formula, system, functional, remark, Hf 4f binding energy shift relative to defect-free bulk in the initial-state approximation (single atom 3.0 Å from the defect centre) [eV]
m-hafnium oxide, "Zr_Hf-Mg_Hf complex, q = -2", r2SCAN, "such values missed their lab check, which had only other elements", -0.56